[r2SCAN+rVV10] a free-standing (001) film of 6 cation layers cut from monoclinic (P21/c) HfO2, 2×1 cell, bare, doped with 1 Ta for Hf and 1 N for O per 53 Å² cell, dopants in the outermost cation layer (remark: not checked against measurements): minimum separation d_min between tantalum and nitrogen atoms = 2.00 Å, change in bond vectors far from the dopant atoms (mean) = 0.01 Å